Within RPBE//rev-vdW-DF2, HCO adsorbed on Rh(100) (remark: the same calculation in rev-vdW-DF2 missed its lab check) is found to have a formation energy (against CH4(g), H2O(g) and H2(g)) of 1.55 eV.